Computed values

Calculations on La10PN in P2/m, No. 10 with DFT-PBEsol yield a mass density of 6.247 g/cm^3, an average nearest-neighbor distance ⟨dNN⟩ of 3.081 Å, a lattice constant a of 6.561 Å, a b lattice parameter of 3.726 Å, a c-axis lattice parameter of 15.74 Å and a conventional unit cell angle β of 97.97 degrees. Calculations on Mo3Ir in P2/m with DFT-r2SCAN yield a mass density of 13.04 g/cm^3, an average nearest-neighbor distance ⟨dNN⟩ of 2.670 Å, a lattice constant a of 2.705 Å, a b lattice parameter of 4.375 Å, a c-axis lattice parameter of 5.253 Å and a conventional unit cell angle β of 100.4 degrees.